According to r2SCAN molecular dynamics, the recoil ejection of SiBr from the surface of initially bare Si(100), with buckled dimers (p(2×2)), then modified (added HBr: 0.8 per nm²) (kick along the outward normal to the group SiBr as a whole, which has 3 Si-Si bonds to the surface and whose Si lies 2.09 Å below the highest atom, 1.18 nm² cell at 0 K) (remark: not checked against measurements; it's so stretched that it may come apart) has an estimated outward kinetic energy Ek retained by SiBr after ejection by a recoil of 17.86 eV of 6.43 eV.